Calculated properties

crystal	space group	system	theory	result
Sc₇YN₈	P4/mmm	-	GGA-PBEsol	cell parameter a 3.207 Å; unit cell dimension c 18.07 Å; crystallographic density Dx 4.606 g/cm³; mean distance to the closest neighbouring atom 2.218 Å
PtFeAs	P-62m	(0001) in-plane biaxial strain of -3.6%	GGA-PBE	cell parameter a 7.116 Å; unit cell dimension c 3.077 Å; crystallographic density Dx 12.03 g/cm³; mean distance to the closest neighbouring atom 2.461 Å; shortest Fe–X distance (X in the first shell) 2.484 Å; maximum first-shell bond length around iron 3.077 Å